Calculated properties

SrCaTi2O6 (space group I-42m), (100) surface, 10.8 Å film by DFT (PBE) → VBM depth below vacuum 6.38 eV
Li-Ru-Sn compound LiRuSn4 (space group I4/mcm), neutral Li-on-Ru antisite, 24-atom host supercell by LAK → mean density of states in a window of roughly ±0.4 eV centred on E_F 0.284 states/eV per atom
Mg-Au-Pb-Sn compound MgAu2PbSn2 (space group R3m), Ge substituting for Sn (3-fold site), 12.5% Ge-doped by r2SCAN meta-GGA → mean density of states in a window of roughly ±0.4 eV centred on E_F 0.392 states/eV per atom
MoS2Se2W (space group P-6m2), Cr substituting for Mo, 1 in every 4 substituted by PET-OMat-S+D3(BJ) (machine-learned potential) → substitutional energy 0.83 eV
silicon, (110) surface plane, 9.6-Å-thick slab passivated with hydrogen by HSE06@PBE → electron affinity χ 3.38 eV
LiAgS (space group P42/mmc) by PBEsol+D3 → frequency of the highest optical mode at Γ in the computed cell 395.2 cm⁻¹
Sb2Te3 (space group Immm) by DFT-LDA → mean density of states in a window of roughly ±0.4 eV centred on E_F 0.579 states/eV per atom
GeN6Si2Zn3 (space group P31m) by r2SCAN meta-GGA → a-axis lattice constant 5.346 angstrom, unit-cell edge length c 5.245 angstrom